| compound | symmetry | functional | result |
|---|---|---|---|
| C8H6BrIN2O3 | P-1 | r2SCAN+rVV10 | elastic constant (C11) 33.1 GPa; elastic constant (C12) 19.1 GPa; elastic constant (C13) 6.1 GPa; elastic constant (C22) 25.3 GPa; elastic constant (C23) 5.5 GPa; elastic constant (C33) 31.0 GPa |
| Sc2RhCuGa4 | Amm2 | r²SCAN | elastic constant (C44) 45.8 GPa; elastic constant (C55) 74.0 GPa; elastic constant (C66) 96.8 GPa |
| ordered CoSb0.25As0.75 | Pm | r²SCAN | elastic constant (C11) 262 GPa; elastic constant (C12) 87.2 GPa; elastic constant (C13) 92.5 GPa; elastic constant (C22) 205 GPa; elastic constant (C23) 52.1 GPa; elastic constant (C33) 164 GPa |
| V2O5 | C2/m | r2SCAN+rVV10 | elastic constant (C11) 221 GPa; elastic constant (C12) 124 GPa; elastic constant (C13) 57.7 GPa; elastic constant (C22) 266 GPa; elastic constant (C23) 42.1 GPa; elastic constant (C33) 48.1 GPa |
| Sr2Mg3In2 | C2/m | r²SCAN | elastic constant (C11) 61.9 GPa; elastic constant (C12) 19.9 GPa; elastic constant (C13) 16.1 GPa; elastic constant (C22) 68.1 GPa; elastic constant (C23) 23.2 GPa; elastic constant (C33) 51.0 GPa |
| BaYCrO4 | Pnma | r2SCAN+U | elastic constant (C11) 243 GPa; elastic constant (C12) 76.3 GPa; elastic constant (C13) 89.7 GPa; elastic constant (C22) 310 GPa; elastic constant (C23) 80.7 GPa; elastic constant (C33) 247 GPa |
| NbReSi | P-62m | r²SCAN | elastic constant (C11) 447 GPa; elastic constant (C12) 179 GPa; elastic constant (C13) 196 GPa; elastic constant (C33) 339 GPa; elastic constant (C44) 164 GPa |
| FeCoPd4 | P4/mmm | r²SCAN | elastic constant (C11) 291 GPa; elastic constant (C12) 94.8 GPa; elastic constant (C13) 138 GPa; elastic constant (C33) 237 GPa; elastic constant (C44) 86.4 GPa; elastic constant (C66) 32.3 GPa |
| FePd4Ag2 | R-3m | r²SCAN | elastic constant (C11) 234 GPa; elastic constant (C12) 111 GPa; elastic constant (C13) 107 GPa; elastic constant (C33) 258 GPa; elastic constant (C44) 43.5 GPa; elastic constant (C14) 21.5 GPa |
| Ba3ScSb3 | P21/c | r2SCAN+rVV10 | elastic constant (C11) 53.2 GPa; elastic constant (C12) 22.2 GPa; elastic constant (C13) 21.1 GPa; elastic constant (C22) 44.0 GPa; elastic constant (C23) 21.0 GPa; elastic constant (C33) 52.2 GPa |
| LaYCo2Sn2C | Cm | r²SCAN | elastic constant (C11) 125 GPa; elastic constant (C12) 68.8 GPa; elastic constant (C13) 63.2 GPa; elastic constant (C22) 193 GPa; elastic constant (C23) 79.9 GPa; elastic constant (C33) 137 GPa |
| Co3CuAl4 | P4/mmm | r²SCAN | elastic constant (C11) 278 GPa; elastic constant (C12) 106 GPa; elastic constant (C13) 121 GPa; elastic constant (C33) 238 GPa; elastic constant (C44) 145 GPa; elastic constant (C66) 141 GPa |